Calculated properties

## BiSbTe3 (R3m, no. 160)
SevenNet-l3i5+D3(BJ) (machine-learned potential) results
V/N: 32 Å3/atom